Calculated properties

Compound; Symmetry; Theory; Width of the energy range where the principal components of Re ε differ in sign [eV]; ⟨ε2^inter⟩ (800–2500 nm)
orthorhombic GaAuY2; Amm2, No. 38; r2SCAN meta-GGA; 0.28; 32
tetragonal AgPtPd2B; P4/mmm, No. 123; r2SCAN meta-GGA; 0.00; 42
tetragonal AlIn2Mg; P4mm, No. 99; r2SCAN meta-GGA; 0.00; 84
tetragonal ordered Sr0.8Ca0.2Mg; P4/mmm, No. 123; r2SCAN meta-GGA; 0.00; 15
Sr2Rh3Zn; R-3m; r2SCAN meta-GGA; 0.00; 43
hexagonal Zn3AuPt2Y3; P-62m, No. 189; r2SCAN meta-GGA; 0.00; 40
tetragonal Al2Rh2Mg; P4/mbm, No. 127; r2SCAN meta-GGA; 0.00; 26
tetragonal Ni4SrSbAs2; P4/mmm, No. 123; r2SCAN meta-GGA; 0.00; 30